[PET-OMat-S (machine-learned potential)] Na2Au2PbGe in Cm, (010) surface, 4.6 Å film: surface energy per unit area = 0.37 J m⁻²